* CH3OH* + O* → CH3O* + OH* on Ru(0001) (5.9 O/nm² precoverage), 1.02 nm² cell: rev-vdW-DF2 O-H separation at the saddle point for the dissociating bond 1.29 Å, r(H···O) of the newly forming bond in the transition structure 1.16 Å, imaginary frequency of the transition state (magnitude, rigid slab) 707 cm-1, net adsorbate charge at the transition state from Bader analysis -0.80 e, ZPE correction to the forward barrier -0.14 eV